Mo2Al (Fmmm, no. 69); EAM (force field) (remark: doubtful: it relaxed to a cell whose proportions differ from the given one's by over 8%); atomic volume 16.4 Å3/atom
Hf2WPd (P4/mmm, no. 123), +3% uniaxial strain along [110]; rev-vdW-DF2; atomic volume 18.3 Å3/atom
Hf2TaC3 (P-3m1, no. 164); r²SCAN; atomic volume 12.0 Å3/atom
rhombohedral BiAlO3 (R3c, no. 161); PET-MAD-S 1.6 (machine-learned potential); atomic volume 11.1 Å3/atom
Ba4Sc4As3P (I4mm, no. 107); MACE-MPA-0 (machine-learned potential); atomic volume 33.7 Å3/atom
PbCdSn2S4 (C2/m); PET-OMat-S (machine-learned potential); atomic volume 24.9 Å3/atom
ordered Hf0.25Zr0.75B (Cm, no. 8); GGA-PBEsol; atomic volume 13.1 Å3/atom
K6Cu2IBr3 (C2, no. 5); r²SCAN+D4; atomic volume 37.8 Å3/atom